First-principles data

When rhombohedral CoAl(BO3)2 (space group R-3, No. 148) is calculated with GGA-PBE, the net magnetization is 0.00 μ_B/atom. We ran r²SCAN on LuNi4Cd (space group F-43m) and found that its net magnetization is 0.00 μ_B/atom. When orthorhombic LiMnPO4 (space group Pna21, No. 33) is calculated with r2SCAN+U, the net magnetization is 0.00 μ_B/atom. When monoclinic U2BeB (space group Cm, No. 8) is calculated with GGA-PBE, the net magnetization is 0.00 μ_B/atom. When tetragonal RbBePS4 (space group I-4, No. 82) is calculated with r2SCAN+rVV10, the net magnetization is 0.00 μ_B/atom. When cubic ZrRh7 (space group Fm-3m, No. 225) is calculated with r²SCAN, the net magnetization is 0.00 μ_B/atom. When La2Ta2O7Br2 (space group C2/m) is calculated with HSE, the net magnetization is 0.00 μ_B/atom. We ran r2SCAN+rVV10 on NaRuTeO6 (space group P2/c) and found that its net magnetization is 0.33 μ_B/atom. We ran r²SCAN on rhombohedral Rb3Zn2F7 (space group R3m, No. 160) and found that its net magnetization is 0.00 μ_B/atom. When rhombohedral Li2CaC (space group R-3m, No. 166) is calculated with r²SCAN, the net magnetization is 0.00 μ_B/atom. We ran r²SCAN on tetragonal VMo2B2 (space group P4/mbm, No. 127) and found that its net magnetization is 0.00 μ_B/atom. We ran r²SCAN on Hf6Co23 (space group Fm-3m) (remark: the magnetic order is undecided) and found that its net magnetization is 1.15 μ_B/atom. In the lab, it shows a saturation moment per atom of 0.523 μB (Th6Mn23 type). We ran r²SCAN on YCu2O4 (space group C2/c) and found that its net magnetization is 0.00 μ_B/atom. When rhombohedral Na5Au13 (space group R3m, No. 160) is calculated with r²SCAN, the net magnetization is 0.00 μ_B/atom. When orthorhombic CdP2O6 (space group Pbca, No. 61) is calculated with r2SCAN+rVV10, the net magnetization is 0.00 μ_B/atom. When Li2NiRhO4 (space group P2/m) is calculated with r²SCAN, the net magnetization is 0.12 μ_B/atom. We ran r²SCAN on tetragonal LiMn4N5 (space group I4/m, No. 87) and found that its net magnetization is 0.00 μ_B/atom. We ran r2SCAN+rVV10 on triclinic ordered SrPTe0.5S2.5 (space group P1, No. 1) and found that its net magnetization is 0.00 μ_B/atom. We ran r²SCAN on rhombohedral PmHO (space group R-3m, No. 166) (remark: 4f moments left out) and found that its net magnetization is 0.00 μ_B/atom. We ran r2SCAN+rVV10 on alpha-Fe2O3 (space group R-3c) and found that its net magnetization is 0.00 μ_B/atom. In the lab, it shows a saturation moment per atom of 0.002 μB (α (hematite), in a saturating field, along perpendicular to [111], weak ferromagnetic moment of canted antiferromagnet). We ran r²SCAN on hexagonal LiTi3C2 (space group P63/mmc, No. 194) and found that its net magnetization is 0.00 μ_B/atom. We ran r2SCAN+rVV10 on tetragonal SrV2F12 (space group P-4m2, No. 115) and found that its net magnetization is 0.00 μ_B/atom. We ran GGA-PBE on orthorhombic Ta2ReB3 (space group Cmcm, No. 63) and found that its net magnetization is 0.00 μ_B/atom. We ran r2SCAN+U on Li2FeTiO4 (space group Cm) and found that its net magnetization is 0.00 μ_B/atom. When tetragonal KI3 (space group I-4m2, No. 119) is calculated with GGA-PBE, the net magnetization is 0.00 μ_B/atom. When monoclinic FeSeI (space group Cc, No. 9) is calculated with r²SCAN, the net magnetization is 0.00 μ_B/atom. When tetragonal LiAgIn2Te4 (space group I-4, No. 82) is calculated with r²SCAN, the net magnetization is 0.00 μ_B/atom. We ran r²SCAN on cubic Li2ScTl (space group F-43m, No. 216) and found that its net magnetization is 0.00 μ_B/atom. We ran r2SCAN+U+rVV10 on orthorhombic RbMnCl4 (space group Amm2, No. 38) and found that its net magnetization is 0.67 μ_B/atom. We ran r2SCAN+D4 on monoclinic SiH2(NH2)I (space group C2/m, No. 12) and found that its net magnetization is 0.00 μ_B/atom. When monoclinic Li4AgFeCl8 (space group C2/m, No. 12) is calculated with r2SCAN+U, the net magnetization is 0.00 μ_B/atom. We ran r2SCAN+D4 on monoclinic SiCCl3F3 (space group C2/m, No. 12) and found that its net magnetization is 0.00 μ_B/atom.